Simulation summary

| Crystal | Space group | Case | Functional | Remark | Magnetization M [μB per atom] |
|---|---|---|---|---|---|
| AlB2-type CrB2 | - | - | r²SCAN+rVV10 | - | 0.67 |
| tetragonal CoRhNi10 | I4/mmm | +2.25% [001]/[110] shear strain | DFT-PBEsol | - | 0.75 |
| tetragonal IrCu2Ni | I4/mmm | - | DFT-r2SCAN | - | 0.32 |
| orthorhombic CrBrI2 | Cmcm | - | PBEsol+SOC | not the ground state | 0.75 |
| Sc2CrNi9 | P4/mmm | - | WC | - | 0.08 |
| trigonal K2BaMnV2O8 | P-3m1 | (11-20) plane strained biaxially by +2%, remaining dimensions unchanged | DFT-r2SCAN | - | 0.36 |
| trigonal Mo2Re2S3Te5 | P3m1 | - | DFT-HSE06 | - | 0.11 |
| CrGaSe3 | P21/m | spins alternating (010) planes | DFT (LDA) | - | 0.00 |
| orthorhombic Fe3SiO | Cmcm | - | DFT-PBEsol | - | 1.16 |
| tetragonal CrPt6Au | P4/mmm | FM | mBEEF | - | 0.34 |
| tetragonal VSe2 | P4_2/mnm | - | DFT-PBEsol | - | 0.08 |
| monoclinic CrBr2 | C2/m | - | EV93 | - | 0.00 |